First-principles data

| compound | symmetry | functional | result |
|---|---|---|---|
| PdPtCl6 | C2/m | r2SCAN+rVV10 | hole mass (at 2° from c) 0.81 m_e; hole mass (at 2° from the normal to the bc plane) 1.3 m_e |
| Ta3Nb2W4 | C2/m | r2SCAN | colour CIELAB (L*) 79; colour CIELAB (a*) 1; colour CIELAB (b*) 3; colour CIELAB (C*) 3 |
| BaYAuSe3 | P21/m, No. 11 | r2SCAN+rVV10 | energy above hull 32 meV/atom; cohesive energy 4.82 eV/atom; density 6.70 g/cm³; formation energy with spin-orbit coupling -1.732 eV/atom |
| CaPdAu3 | Cmcm | r2SCAN | resistivity times mean free path along worst axis 22.6 ×10⁻¹⁶ Ω m² |
| NpSe4Cl6 | P-1 | r2SCAN+rVV10 | electrons per atom (filled shells, Np 6d) 2.1; electrons per atom (filled shells, Np 5f) 3.8; band centre from the valence band top (filled shells, Np 5f) -0.70 eV; electrons per atom (filled shells, Se 4p) 3.6; electrons per atom (filled shells, Cl 3p) 5.4; band centre from the valence band top (filled shells, Cl 3p) -2.23 eV |
| C30H24O4P2 | P-1 | r2SCAN+rVV10 | electron density of states mass 11 m_e; effective density of conduction states at 300 K 8.6e+20 per cm³; distance to the next conduction band 0.03 eV; hole mass 26 m_e; hole density of states mass 14 m_e; effective density of valence states at 300 K 1.3e+21 per cm³ |
| Ca4Bi2O | P21/m, No. 11 | r2SCAN+rVV10 shifted to the HSE06 gap | refractive index at 589 nm (nearly perpendicular to the ab plane) 3.73; refractive index at 589 nm (along b) 3.72; refractive index at 589 nm (at 6° from a) 4.08 |
| InTaS2 | P63/mmc | r2SCAN | mean Bader charge (In) 0.38 e; mean Bader charge (Ta) 1.71 e; mean Bader charge (S) -1.04 e |
| SrCaAuN | Cmcm, No. 63 | HSE06 | computed band gap with spin-orbit coupling 0.09 eV |
| RbVBP2O8(OH) | P21/c, No. 14 | r2SCAN+U | bulk over shear modulus 1.50; longitudinal sound speed 5.23 km/s; transverse sound speed 3.11 km/s; mean sound speed 3.44 km/s; Debye temperature 442 K; minimum lattice thermal conductivity 1.2 W/(m K) |
| V4GaC2Sb | P-6m2, No. 187 | r2SCAN | interband ε2 (3 eV) 13; interband ε2 (5 eV) 13 |
| Eu2Ta2O7Cl2 | C2/m, No. 12 | r2SCAN | computed band gap 0.38 eV |